According to DFT-PBEsol, hexagonal RhLi (space group #187) has a density of states within about 0.2 eV of the Fermi level of 0.764 states/eV per atom and a mean Fermi velocity of 4.361 10⁵ m/s. According to DFT (r2SCAN), L12 PdCu3 (space group Pm-3m) (+2% biaxial strain in the (001) plane) has a density of states within about 0.2 eV of the Fermi level of 0.344 states/eV per atom, an energy relative to the unstrained cell of 3.922 meV/atom and a mean in-plane stress, positive in tension of 2.304 GPa. At the LAK level, anti-CdI2-type Ti2O (at 4 GPa) shows a density of states within about 0.2 eV of the Fermi level of 0.309 states/eV per atom and a mean Fermi velocity of 4.226 10⁵ m/s. According to DFT-PBE, monoclinic Ni2CoHfSi4 (space group #6) has a density of states within about 0.2 eV of the Fermi level of 0.518 states/eV per atom. At the DFT-PBE level, LiNbO3-type FeTiO3 (remark: doubtful) shows a density of states within about 0.2 eV of the Fermi level of 0.430 states/eV per atom and a spin polarisation near the Fermi level of -100 %. At the DFT (r2SCAN) level, trigonal WZrC (space group #156) (-0.75% biaxial strain in the (11-20) plane) shows a density of states within about 0.2 eV of the Fermi level of 0.336 states/eV per atom, a mean Fermi velocity of 2.289 10⁵ m/s, an energy relative to the unstrained cell of 2.448 meV/atom and a mean in-plane stress, positive in tension of -3.510 GPa. At the LDA (VWN) level, corundum-type Ti2O3 (remark: doubtful) shows a density of states within about 0.2 eV of the Fermi level of 0.412 states/eV per atom. According to DFT-PBEsol, Ag3Cu2NiSn2 (space group Pmm2) (-1% biaxial strain in the (010) plane) has a density of states within about 0.2 eV of the Fermi level of 0.343 states/eV per atom and a mean in-plane stress, positive in tension of -1.694 GPa. According to DFT-PBE, orthorhombic VTiGe2Si2 (space group #22) has a density of states within about 0.2 eV of the Fermi level of 0.356 states/eV per atom. At the DFT (LDA) level, hexagonal AlB2 (space group #191) (+2.25% biaxial strain in the (10-10) plane) (remark: doubtful) shows a density of states within about 0.2 eV of the Fermi level of 0.128 states/eV per atom. According to GFN1-xTB (tight binding), SnGe9 (space group Imm2) (-2% biaxial strain in the (100) plane) has a density of states within about 0.2 eV of the Fermi level of 0.050 states/eV per atom. According to DFT-PBE, Al3N2As (space group P3m1) has a density of states within about 0.2 eV of the Fermi level of 0.178 states/eV per atom, a Drude plasma energy (mean over directions) of 4.113 eV, a Drude plasma energy (in the basal plane) of 4.408 eV, a resistivity times mean free path, ρλ (mean over directions) of 20.75 10⁻¹⁶ Ω m² and a resistivity times mean free path, ρλ (in the basal plane) of 18.54 10⁻¹⁶ Ω m². At the DFT-PBE level, monoclinic CoPd2PtSi4 (space group #6) shows a density of states within about 0.2 eV of the Fermi level of 0.245 states/eV per atom. According to DFT (LDA), ReSTe (space group R3m) (at 2 GPa) has a density of states within about 0.2 eV of the Fermi level of 0.706 states/eV per atom and a mean Fermi velocity of 3.442 10⁵ m/s. According to DFT-PBEsol, cubic BiFeSrBaO6 (space group #216) (+1% uniaxial strain along [110], other dimensions held) (remark: not the ground state; doubtful) has a density of states within about 0.2 eV of the Fermi level of 0.091 states/eV per atom and a spin polarisation near the Fermi level of -76.23 %. According to SCAN, monoclinic Mo2WTa (space group #10) (+1% biaxial strain in the (001) plane) has a density of states within about 0.2 eV of the Fermi level of 0.386 states/eV per atom and a mean Fermi velocity of 7.667 10⁵ m/s.